First-principles data

bare TiN(100), reaction MoO2Cl2 → MoO2Cl* + Cl* at a full inhibitor layer of benzaldehyde (bound by benzaldehyde → benzaldehyde*; 2.2 per nm²), 1.78 nm² cell, gas at 10 Pa by transition-state theory on rev-vdW-DF2//r²SCAN+rVV10 (remark: not checked against measurements; from a constrained structure, not a true saddle; its electronic state is in doubt; other bonds change too; the inhibitors move aside, over an unknown barrier; with estimated vibrations) => lg(r_net / s⁻¹) per site, competing pathways excluded, T = 250 °C 4.2, lg(r_net / s⁻¹) per site, competing pathways excluded, T = 400 °C 4.2, lg(r_net / s⁻¹) per site, competing pathways excluded, T = 550 °C 4.1
amorphous HfO2 film surface with an areal OH density of 6.7/nm², reaction C7H5O2* + H* → PhCOOH at a full inhibitor layer of benzoic acid (bound by PhCOOH + OH* → C7H5O2* + H2O; 5.0 per nm²), cell footprint 1.19 nm² by HSE06-D3(BJ)//r²SCAN+rVV10 (remark: r2SCAN+rVV10 missed its lab check on layers' densities and losses; one patch of a glass that a learned potential made) => activation energy (E_act) 0.87 eV, E_rxn, adsorbed final state 0.64 eV, reaction energy with products at infinite separation 1.76 eV, gaseous product desorption energy 1.12 eV
methylated amorphous SiO2 (a model of SiOCH), with 2.8 Si-CH3 and 1.4 OH per nm², carrying the product of O-H* + Mo(PhEt)2 → O-Mo(PhEt)(PhEt·H)*, H2 adsorbed, cell footprint 1.45 nm² by HSE06-D3(BJ)//r²SCAN+rVV10 (remark: not checked against measurements; one patch of a glass that a learned potential made; the precursor's own reaction is doubtful; the slab may have a lower form) => molecular ΔE_ads (negative for binding) -0.09 eV
Cu(111) (clean surface), bis(acetylacetonato)dicarbonylruthenium adsorbed on a full inhibitor layer of butanethiol (bound by BuSH → C4H9S* + ½ H2; 6.1 per nm²), less one molecule per cell,, cell footprint 1.48 nm² by transition-state theory on r²SCAN+rVV10 (remark: not checked against measurements; with estimated vibrations) => Arrhenius desorption activation energy of the intact molecule at 250 °C 0.80 eV, log10(ν_des / s⁻¹) for desorption of the intact molecule at 250 °C 18.7, 150 °C rate constant for desorption as the intact molecule, as log10(k/s⁻¹) 9.2, 250 °C rate constant for desorption as the intact molecule, as log10(k/s⁻¹) 11.0, 350 °C rate constant for desorption as the intact molecule, as log10(k/s⁻¹) 12.2
Mo(110) (clean surface), reaction MoF6 → MoF6* (between the inhibitors) at a full inhibitor layer of trimethoxy(propyl)silane (bound by Si(nPr)(OMe)3 → SiC5H13O2* + CH2O* + ½ H2; 2.0 per nm²), cell footprint 1.54 nm² by r²SCAN+rVV10 (remark: not checked against measurements; the top may be a constrained point on the way into the layer) => energy of the transition state with respect to the separated reactants -1.88 eV
amorphous Al2O3 with 7.2 F per nm², reaction HfCl4 → HfCl3* + Cl* at a full inhibitor layer of (dimethylamino)trimethylsilane (bound by SiMe3(NMe2) → SiMe3(NMe2)*; 0.9 per nm²), 1.11 nm² cell, gas at 10 Pa by transition-state theory on rev-vdW-DF2//r²SCAN+rVV10 (remark: not checked against measurements; from a constrained structure, not a true saddle; one patch of a glass that a learned potential made; the product can fall back, so it assumes a further step that takes 1 s; the slab has a lower form; with estimated vibrations) => lg(r_net / s⁻¹) per site, competing pathways excluded, T = 150 °C -2.1, lg(r_net / s⁻¹) per site, competing pathways excluded, T = 250 °C -4.3, lg(r_net / s⁻¹) per site, competing pathways excluded, T = 350 °C -5.9
Co(0001) (clean surface), H2O adsorbed on a full inhibitor layer of 3-hexyne (bound by hexyne → C6H9* + ½ H2; 3.4 per nm²), cell footprint 1.47 nm² by r²SCAN+rVV10 => closest H···C contact, H of the molecule to C of the surface 2.43 Å, q_Bader of the adsorbed molecule -0.01 e
W(110) (clean surface), trichloro(cyclopentadienyl)hafnium adsorbed on a full inhibitor layer of aniline (bound by aniline → C6H6N* + ½ H2; 2.7 per nm²), less one molecule per cell,, cell footprint 1.48 nm² by transition-state theory on rev-vdW-DF2//r²SCAN+rVV10 (remark: not checked against measurements; with estimated vibrations) => Arrhenius desorption activation energy of the intact molecule at 250 °C 1.43 eV, 150 °C rate constant for desorption as the intact molecule, as log10(k/s⁻¹) 1.5, 250 °C rate constant for desorption as the intact molecule, as log10(k/s⁻¹) 4.8, 350 °C rate constant for desorption as the intact molecule, as log10(k/s⁻¹) 7.0
Cu2O(100) with 5.6 bridging OH per nm² (a model of copper's native oxide), carrying the product of O-H* + Ru(EtCp)(NC4H4) → O-Ru(EtCp)* + pyrrole, reaction Ru(EtCp)* + H2 → RuH* + EtCpH, in-plane cell area 1.43 nm², pressure of the gas 10 Pa by transition-state theory on HSE06-D3(BJ)//r²SCAN+rVV10 (remark: not checked against measurements; a spin crossing wasn't calculated; the precursor's own reaction is doubtful; the product can fall back, so it assumes a further step that takes 1 s; with estimated vibrations) => lg(r_net / s⁻¹) per site, competing pathways excluded, T = 150 °C -17.7, lg(r_net / s⁻¹) per site, competing pathways excluded, T = 250 °C -16.5, lg(r_net / s⁻¹) per site, competing pathways excluded, T = 350 °C -15.6, lg(r_net / s⁻¹) per site, competing pathways excluded, T = 450 °C -12.9
Ru(0001) (clean surface), reaction [C5H14NSi]* + Ru(acac)3 → acac* + [C5H14NSi]Ru(acac)2* (Ru(acac)3 = tris(acetylacetonato)ruthenium) at a full inhibitor layer of (dimethylamino)trimethylsilane (bound by SiMe3(NMe2) → SiC5H14N* + ½ H2; 1.9 per nm²), in-plane cell area 1.57 nm², pressure of the gas 10 Pa by transition-state theory on r²SCAN+rVV10 (remark: not checked against measurements; from a constrained structure, not a true saddle; the final products' energy is unknown; with estimated vibrations) => lg(r_net / s⁻¹) per site, competing pathways excluded, T = 150 °C -39.2, lg(r_net / s⁻¹) per site, competing pathways excluded, T = 250 °C -33.1, lg(r_net / s⁻¹) per site, competing pathways excluded, T = 350 °C -28.9
hydroxylated wurtzite ZnO(0001) (5.6 bridging OH/nm²), MoF6 adsorbed, cell footprint 1.08 nm² by r²SCAN+rVV10 (remark: includes a rearrangement of the surface; the polar slab has an unscreened field) => closest Mo···O contact, Mo of the molecule to O of the surface 1.74 Å, closest F···Zn contact, F of the molecule to Zn of the surface 2.04 Å, closest F···H contact, F of the molecule to H of the surface 1.67 Å, maximum adsorption-induced Mo–F bond stretching in the molecule 17 %, q_Bader of the adsorbed molecule -0.79 e